{"formula": "fluorinated (-111) surface of monoclinic HfO2 with 18.3 F atoms per nm²", "case": "surface Hf atom (bonded to 3 O and 4 F, and to Cl of the adsorbate; 2.0 Å below the adsorbate-free surface's top heavy atom) beside intact adsorbed ZrCl4, coverage 0.76 per nm²", "xc": "r2SCAN on r2SCAN+rVV10 geometries", "remark": "the surface is metastable, as it has a lower form; partly dissociated, with a bond stretched by over 18%", "Hf Bader charge (ground state) [e]": 2.69}